When a Rb interstitial in B3 O9 Rb1 Zn4 in P2/c (in the growth that favours it most) is calculated with r²SCAN with HSE06 band edges (remark: further charges may be stable), the formation energy (charge +1, Fermi level at VBM) is -1.10 eV.
We ran r2SCAN on FeCoNiPt in Pmmm and found that its asymmetry parameter of the electric field gradient at Fe is 0.33.
We ran r2SCAN on Ir1 Mg2 O8 Rh1 in Cmmm and found that its Curie point is 18 K, its magnetic transition temperature (MFA) is 22 K, its Weiss constant θ is 22 K, its width of the magnon spectrum is 12 meV, its magnon stiffness constant D is 45 meV Å² and its exchange stiffness coefficient is 0.28 pJ/m.
We ran r²SCAN+SOC on Fe2 Zn1 Zr2 in Immm and found that its MAE density is 0.12 MJ/m³ and its magnetic anisotropy energy (MAE) is 0.032 meV per magnetic atom.
We ran G0W0 from HSE06 on palmierite-type Ba3V2O8 (on the r2SCAN structure) and found that its theoretical band gap Eg is 6.2 eV. Experiment gives it an optical gap of 4.0 eV (rhombohedral, fundamental absorption boundary, optical absorption).
We ran r²SCAN+SOC on Sc6FeAs2 in P-62m and found that its μ_orb of Fe (spins ∥ c) is 0.038 μ_B and its m_orb(Fe) for M ∥ a is 0.040 μ_B.
When Au1 Ca1 In1 in P63/mmc is calculated with r2SCAN, the electric field gradient (EFG) Vzz at gold nuclei is 33.0 ×10²¹ V/m², the asymmetry parameter of the electric field gradient at Au is 0.00, the abs(CQ) for Au is 437 MHz and the frequency of the uppermost Au NQR line is 218 MHz.
When ScMn2Ni9 in P4/mmm is calculated with r²SCAN+SOC, the μ_orb of Mn (spins ∥ c) is 0.013 μ_B and the m_orb(Mn) for M ∥ a is 0.012 μ_B.
When Mn8 Nb3 Rh1 in P3m1 is calculated with r2SCAN, the formation energy relative to the convex hull is 80 meV per atom.
We ran r²SCAN+SOC on Mn1 Rh6 Sn1 in P4/mmm and found that its MAE density is 0.10 MJ/m³ and its magnetic anisotropy energy (MAE) is 0.075 meV per magnetic atom.
We ran r2SCAN on Ga3 Ir1 Sc4 in Pmm2 and found that its electric field gradient (EFG) Vzz at iridium nuclei is 20.9 ×10²¹ V/m², its asymmetry parameter of the electric field gradient at Ir is 0.26, its abs(CQ) for Ir is 413 MHz and its frequency of the uppermost Ir NQR line is 209 MHz.
When β-BiFeO3 in Pnma is calculated with r²SCAN+SOC, the μ_orb of Fe (spins ∥ c) is 0.018 μ_B and the μ_orb of Fe (spins ∥ b) is 0.018 μ_B.
We ran r²SCAN+SOC on MnFeZn2 in Cmmm and found that its MAE density is 0.98 MJ/m³, its magnetic anisotropy energy (MAE) is 0.16 meV per magnetic atom, its μ₀H_a is 1.9 T, its κ (magnetic hardness) is 0.86 and its theoretical maximum energy product is 329 kJ/m³.
We ran r2SCAN on the 189Os Mössbauer spectrum of BaOsF6 in R-3 and found that its osmium nuclear quadrupole coupling e²Qq is -37.33 mm/s, its electric field gradient (EFG) Vzz at osmium nuclei is -52.4 ×10²¹ V/m² and its asymmetry parameter of the electric field gradient at Os is 0.00.
We ran r²SCAN+SOC on Ni2 P2 Zr1 in P-3m1 and found that its m_orb(Ni) for M ∥ a is 0.015 μ_B.
We ran r2SCAN on Au1 Nb1 V1 in P-1 and found that its electric field gradient (EFG) Vzz at gold nuclei is 13.6 ×10²¹ V/m², its asymmetry parameter of the electric field gradient at Au is 0.86, its abs(CQ) for Au is 179 MHz and its frequency of the uppermost Au NQR line is 100 MHz.
When Au1 Ba1 In1 Sn2 in I4mm is calculated with r2SCAN, the electric field gradient (EFG) Vzz at gold nuclei is -6.20 ×10²¹ V/m² and the asymmetry parameter of the electric field gradient at Au is 0.00.
When Ir1 Pd3 Sn4 in Pm is calculated with r2SCAN, the electric field gradient (EFG) Vzz at iridium nuclei is -6.79 ×10²¹ V/m², the asymmetry parameter of the electric field gradient at Ir is 0.90, the abs(CQ) for Ir is 134 MHz and the frequency of the uppermost Ir NQR line is 75.4 MHz.
We ran r²SCAN+rVV10 on In2 S2 Te1 in I41md and found that its per-axis rms displacement of In atoms from equilibrium at 298 K is 0.140 Å, its per-axis rms displacement of Te atoms from equilibrium at 298 K is 0.173 Å and its per-axis rms displacement of S atoms from equilibrium at 298 K is 0.135 Å.
We ran HSE06+SOC on As2 Ge3 Te6 in R3m and found that its undoped thermopower S at room temperature with relaxation time inversely proportional to the DOS is 31 μV K⁻¹.
We ran r²SCAN+U on Cu1 Ni1 O7 P2 in C2 (at 300 K) and found that its phonon frequency below which 50% of the heat is carried is 173 1/cm.
We ran r2SCAN on Ba4 Ge1 O1 in C2/c and found that its cohesive energy is 3.68 eV per atom, its N(EF) is 0.13 per eV per atom and its unrenormalized Sommerfeld coefficient γ0 is 1.86 mJ/(mol K²).
When As2 Ce2 O2 V1 Zn1 in P-4m2 is calculated with r2SCAN, the formation energy relative to the convex hull is 29 meV per atom, the N(EF) is 0.47 per eV per atom and the unrenormalized Sommerfeld coefficient γ0 is 8.80 mJ/(mol K²).
When Co1 Cu1 Ti4 in P4/mmm is calculated with r²SCAN+SOC, the m_orb(Co) for M ∥ a is 0.040 μ_B.